La3Ni2Cu2Si4 [Immm] by DFT (r2SCAN) => zz component of the Cu electric-field-gradient tensor in its principal axis system 6.78 ×10²¹ V/m², (Vxx − Vyy)/Vzz at the Cu site 0.35, magnitude of the Cu quadrupole coupling constant 36.1 MHz, highest nuclear quadrupole resonance frequency of copper 18.4 MHz
Fr3MnBr5 [I4/mcm] by r2SCAN+U+rVV10 => energy above the convex hull 16 meV per atom, crystallographic density Dx 5.15 g/cc, energy of formation including the spin-orbit interaction -1.768 eV atom⁻¹